Simulation summary

crystal, symmetry, method, G [GPa], modulus of elasticity in tension [GPa]
cubic O3RaSc, Pm-3m, DFT (r2SCAN), 53, 140
trigonal As2HgO6, P-31m, DFT (r2SCAN), 45, 122